Simulation summary

CuPd2La (space group I4/mmm) by r2SCAN => total magnetic moment per atom 0.00 μB per atom